Calculated properties

## rearranged form of amorphous HfO2 with F, then modified (added HF: 0.8 per nm²), recoil ejection of OH from the surface, 1.19 nm² cell, 0 K, one simulation of a 11.13 eV kick along the outward normal to the whole OH unit, which is anchored by 2 O-Hf bonds and whose O sits 2.52 Å below the top atom
r2SCAN molecular dynamics results
remark: a learned potential made the glass
backward pull on the OH unit 4.75 fs into the trajectory: 2.23 eV/Å
backward pull on the OH unit 9.24 fs into the trajectory: 3.71 eV/Å
backward pull on the OH unit 15.04 fs into the trajectory: 5.29 eV/Å
backward pull on the OH unit 21.6 fs into the trajectory: 4.11 eV/Å
backward pull on the OH unit 29.87 fs into the trajectory: 2.03 eV/Å
backward pull on the OH unit 40.35 fs into the trajectory: 1.06 eV/Å